DFT results

With r²SCAN+rVV10, we obtain for Ag3Sn (100) (Pmmn) with an YSi2 (10-11) (P6/mmm) overlayer a work of separation per unit area of 1.48 J/m², a shortest interatomic distance across the interface of 2.56 Å and a ΔΦ (YSi2 relative to Ag3Sn) of -0.418 eV.